PET-MAD-S 1.6 (machine-learned potential) run on SrCaPt4Sb4 in P4mm, superlattice with 1/1 periodicity finished: formation energy = -0.81 eV per atom
OFR2 run on Ta4WRu3 in P4/mmm finished: formation energy = -0.28 eV per atom
GGA-PBEsol run on Ti2Al3Pt3 in R-3m, superlattice with 1/1 periodicity finished: formation energy = -0.77 eV per atom
rSCAN run on Ti3Ag in Pm-3n (remark: doubtful: it includes the strain energy of another functional's geometry) finished: formation energy = 0.02 eV per atom
RPA@r²SCAN run on MgTiIrZn in F-43m finished: formation energy = -0.44 eV per atom
SevenNet-l3i5 (machine-learned potential) run on Hf2ZrTiN2 in P2/m, 2 + 2 superlattice finished: formation energy = -1.23 eV per atom
r²SCAN run on NbNiPt in Pmmn, 2 + 2 superlattice finished: formation energy = -0.51 eV per atom
LAK run on TaIr3 in P63/mmc (remark: doubtful: it includes the strain energy of another functional's geometry) finished: formation energy = -0.76 eV per atom
GGA-PBEsol run on MnCo3Ga2 in Cmmm finished: formation energy = -0.23 eV per atom
SevenNet-0 (machine-learned potential) run on HfTiO in P2/m, superlattice with 1/1 periodicity finished: formation energy = -1.89 eV per atom
MS-PBEl run on SrCu3Si in P4/nmm (remark: doubtful: it includes the strain energy of another functional's geometry) finished: formation energy = -0.14 eV per atom
r²SCAN run on BiInAs2 in R3m (remark: doubtful: it includes the strain energy of another functional's geometry) finished: formation energy = 0.02 eV per atom
HSE run on CaLaTeSe in P4/mmm, superlattice with 3/3 periodicity finished: formation energy = -1.94 eV per atom
GGA-PBEsol run on La2Lu2SiGeO in P4/mmm, superlattice with 2/2 periodicity finished: formation energy = -1.43 eV per atom
r²SCAN run on Ba2ZrNbO6 in Pmma, superlattice with 2/2 periodicity finished: formation energy = -3.40 eV per atom
GGA-PBEsol run on U2SbAsSe2 in P21/m, superlattice with 2/2 periodicity finished: formation energy = -0.82 eV per atom
RPA@r²SCAN run on W2IrCo in P4/mmm finished: formation energy = -0.08 eV per atom
GGA-PBEsol run on TaCoMo in P-4m2, 2 + 2 superlattice finished: formation energy = -0.03 eV per atom
vdW-DF-cx run on L12 Pt3Ag finished: formation energy = 0.03 eV per atom
r²SCAN run on VCoGe2 in P4/nmm finished: formation energy = -0.08 eV per atom
GGA-PBEsol run on Co2GaGe in Fm-3m finished: formation energy = -0.23 eV per atom
r²SCAN+D4 run on Sr2AlInBi4 in Pmma, 2 + 2 superlattice finished: formation energy = -0.40 eV per atom
rMS-RPBEl run on HfTiRhAu3 in P4mm, 1 + 1 superlattice finished: formation energy = -0.69 eV per atom
GGA-PBEsol run on TaMoIr4Co2 in C2, superlattice with 2/2 periodicity finished: formation energy = -0.40 eV per atom
LDA run on RuWO4 in Cmmm, 1 + 1 superlattice (remark: doubtful: it includes the strain energy of another functional's geometry) finished: formation energy = -1.90 eV per atom
MACE-MPA-0 (machine-learned potential) run on NbIr3 in P63/mmc finished: formation energy = -0.56 eV per atom
HSE run on hafnium germanate in I41/amd finished: formation energy = -2.76 eV per atom
r²SCAN+rVV10 run on CoNi in P4/nmm (remark: doubtful: it includes the strain energy of another functional's geometry) finished: formation energy = -0.01 eV per atom
PBEsol+D3 run on BaSrPb2Br2 in R-3m, superlattice with 2/2 periodicity (remark: doubtful: it includes the strain energy of another functional's geometry) finished: formation energy = -1.53 eV per atom
BLYP run on vanadium disilicide in I4/mmm (remark: doubtful: it includes the strain energy of another functional's geometry) finished: formation energy = -0.01 eV per atom [experimental value: VSi2 (hexagonal, P6222): formation enthalpy = -125.6 kJ/mol]
RPA@PBEsol run on Nb2Fe in I4/mmm (remark: doubtful: it includes the strain energy of another functional's geometry) finished: formation energy = 0.04 eV per atom
MS-PBEl run on HfZrTeSe in Pm, 2 + 2 superlattice (remark: doubtful: it includes the strain energy of another functional's geometry) finished: formation energy = -0.95 eV per atom